Calculated properties

With DFT-HSE06, we obtain for W_{Hf} in ferroelectric orthorhombic HfO2 (charge +1, spin 1/2, about C1 symmetry, nucleus: Hf with 7 O at 2.03 to 2.26 Å, 3.48 Å from the atom with the most spin) (remark: the electron may be partly the host's own) a Voronoi spin population of the atom of 0.002 electrons and a d-orbital spin population in the atom's PAW sphere of 0.002 electrons. Calculations on the As_{Si}–Ga_{Si} center in quartz (SiO2) (space group P3221) (charge +1, spin 1/2, about C1 symmetry, nucleus: Ga with 4 O at 1.75 to 1.94 Å, part of the defect, 1.94 Å from the atom with the most spin) with DD-PBE0 on HSE06 geometries (remark: HSE06, which gave the structure, may spread the hole too far) yield a Voronoi spin population of the atom of -0.006 electrons. With PBEsol on HSE06 geometries, we obtain for the Al_{Y}–N_{O} center in cubic Y2O3 (charge 0, spin 1/2, on the Y site with 6 O at a mean 2.28 Å, about C1 symmetry, nucleus: Y with 5 O at 2.23 to 2.34 Å and 1 N at 2.46 Å, 2.46 Å from the atom with the most spin) a Voronoi spin population of the atom of -0.004 electrons. Calculations on Mn_{Si} in sinoite (Si2N2O) (charge 0, spin 3/2, about C1 symmetry, nucleus: Mn with 1 O at 1.77 Å and 3 N at 1.81 to 1.84 Å, part of the defect and with the most spin) with DFT-HSE06 yield a Voronoi spin population of the atom of 2.850 electrons, a site-projected net spin of s character (PAW sphere) of 0.016 electrons, a PAW-sphere p spin population of the atom of 0.031 electrons and a d-orbital spin population in the atom's PAW sphere of 2.776 electrons.